Q: What does rev-vdW-DF2 on r2SCAN+rVV10 geometries give for the reaction Si-OH + HF → Si-F + H2O of one molecule with one Si-OH bond in amorphous SiO₂ with one OH group per six Si atoms (Si₃₆O₇₅H₆ model) (at one 1.62 Å bond picked for a low transition state, with the attacked Si bonded to 4 O, and the leaving O to 1 H and 1 Si at an angle of 122° to the bond) (remark: not checked against measurements; the glass is a bond-switching model; counted from a lower form of the glass)?
A: The relative energy ΔE of the reactant complex (free gas + empty glass = 0) is -0.44 eV.

Q: What does PBE0-D3(BJ) on r2SCAN+rVV10 geometries give for the reaction Si-H + H2O → Si-OH + H2 of one molecule with one Si-H bond in silicon-rich amorphous SiN:H network in which H makes up 13% of the atoms (Si₅₂N₅₆H₁₆ cell) (at one 1.49 Å bond picked as typical, with the attacked Si bonded to 1 H, 1 N and 2 Si, and the leaving H to 1 Si) (remark: not checked against measurements; the glass is a bond-switching model)?
A: The relative energy ΔE of the reactant complex (free gas + empty glass = 0) is -0.70 eV.